clean rutile SnO₂(110) surface, top Sn atom (originally bonded to 5 O) carrying 3 SCH3 (the surface has 3 H on its O atoms), 1.29 nm² surface cell by r²SCAN+rVV10 (remark: a state may be metastable; sensitive to the slab's thickness) => Bader charge on Sn 2.02 e, total Bader charge of the ligands -1.14 e, outward relaxation of the Sn atom 2.05 Å, shortest Sn-surface bond distance, d_min 2.09 Å, number of unbroken bonds between the Sn atom and the surface 3
a-InGaZnO (In:Ga:Zn = 3:2:1), O atom (neighbours Ga at 1.85 Å (which has 4 O), Ga at 1.97 Å (5 O), In at 2.25 Å (6 O), In at 2.63 Å (6 O)), no defects, quench #3, broadening = 1 eV, energy calibrated to expt. ZnO peak by r²SCAN with half a core hole (remark: not checked against measurements; a learned potential made the glass) => oxygen K-edge photoabsorption cross section at peak 1 of 2 1.20 Mb, O K-edge XAS peak cross-section (peak 2 of 2) 0.92 Mb
m-ZrO₂, germanium-lanthanum pair (Ge_Zr–La_Zr), charge 0, spin 1/2, about C1 symmetry, nucleus: Zr with 7 O at 2.02 to 2.37 Å, 2.13 Å from the atom with the most spin by r²SCAN on HSE06 geometries (remark: a lower, rearranged state exists) => quadrupole interaction constant eQV_zz/h for zirconium-91 -41.6 MHz, ∫(ρ↑ − ρ↓) dV over the atom's Voronoi cell -0.016 electrons
SiHCl3 adsorbed on Si-terminated C54-TiSi2(111) precovered with 4.4 CH3CH(CH3)O per nm², 1.36 nm² cell by RPBE//rev-vdW-DF2 (remark: the same calculation in rev-vdW-DF2 missed its lab check on clean surfaces; the surface itself rearranges; the layer rearranges into a lower form than its reference; the search may have missed a lower arrangement of the layer) => adsorption energy, with more negative values meaning stronger binding 0.14 eV
dissociation of AsH₂(NiPr₂) into AsH(NiPr₂) and H in the gas phase by r²SCAN-D4//ωB97X-D3(BJ) (remark: not checked against measurements) => energy required to break the bond at T = 0 K 2.63 eV
the aqueous cleavage of the Si-Si bond of Si(SiH3)3-SiH3 (a cluster model of silicon) by OH⁻ with N(CH3)4⁺, 3 further explicit waters, etchant at 1 mol/L, its parts already together, associative path by ωB97M-V/C-PCM//B3LYP-D4 (remark: this method missed its lab check) => product-complex free energy at 25 °C, referenced to the free reactants -57.1 kJ mol⁻¹
gaseous InCl(NEtMe), name: chloro(ethylmethylamido)indium by binary-encounter-Bethe (BEB) theory on G0W0 levels//ωB97X-D3(BJ) (remark: not checked against measurements) => total electron ionization cross section at 70 eV 19.7 Å², total electron ionization cross section at 100 eV 19.1 Å², total electron ionization cross section at 200 eV 15.1 Å², total electron ionization cross section at 500 eV 8.94 Å², total electron ionization cross section at 1000 eV 5.45 Å²
AlN, boron-sulfur pair (B_Al–S_N), charge -1, Cs symmetry, atom: the defect's B, with 3 N and 2 Al as neighbours by r2SCAN => largest wavenumber from the one-atom partial Hessian (rest of the lattice frozen) 684 cm^-1, single-atom vibrational frequency along the axis of intermediate stiffness with all other atoms frozen 594 cm^-1, lowest principal Einstein frequency of the atom with the rest of the lattice held fixed 556 cm^-1, Einstein wavenumber ν̃_E in the stiffest direction with the remaining atoms held fixed (supercell of 72 sites, one k-point) 686 cm^-1
clean (111)B surface of InAs with 2×2 reconstruction, reaction GaCl3(g) → GaCl2* + Cl* (dissociative adsorption) at two atoms of one trimer (bare As and bare As), 1.92 nm² surface cell by transition-state theory on RPBE//r²SCAN+rVV10 (remark: r2SCAN+rVV10 missed its lab check on barriers) => log10 r (r in s⁻¹ per free site), from the gas phase at 1 Torr and 400 °C -7.6, log10 r (r in s⁻¹ per free site), from the gas phase at 1 Torr and 550 °C -5.8, log10 r (r in s⁻¹ per free site), from the gas phase at 1 Torr and 700 °C -4.5
the gas-phase protolysis Co(EtCp)2 + HI → Co(EtCp)I + EtCpH, EtCpH: 1-ethylcyclopentadiene by PBE0-D3(BJ)//ωB97X-D3(BJ) (remark: the same calculation in ωB97M-V missed its lab check on activation energies) => enthalpic barrier on the quartet potential energy surface at 298 K with respect to infinitely separated reactants 42.0 kJ mol⁻¹
gallium zinc oxide (amorphous, 1 Ga per 2 Zn), O atom (bonded to 1 Ga and 3 Zn; 3.41 Å from the defect) at an O vacancy holding one H (charge +1; as H on metal; the missing O was bonded to 1 Ga and 3 Zn; nearest metals Ga at 1.8 Å, Zn at 2.3 Å, Zn at 2.4 Å, Zn at 2.5 Å and Zn at 3.6 Å) by r2SCAN (remark: such values missed their lab check; a learned potential made the glass; the sign means little, as η is near 1) => ¹⁷O QCC (C_Q) 3.06 MHz, quadrupolar asymmetry parameter η_Q 0.91
monoclinic YAl₃N₄ (Cm), aluminum-site platinum, atomically ordered alloy, substitution at the 2a Wyckoff site, 4 neighbouring N atoms, average site–N distance 1.95 Å, atoms exchanged with the pure elements by HSE06 (remark: a hybrid suits this metal reservoir poorly; not checked against measurements) => ΔE_f(q = -1) with the Fermi energy at the VBM 7.79 eV, ΔE_f(q = -2) with the Fermi energy at the VBM 10.38 eV, ΔE_f(q = -3) with the Fermi energy at the VBM 13.07 eV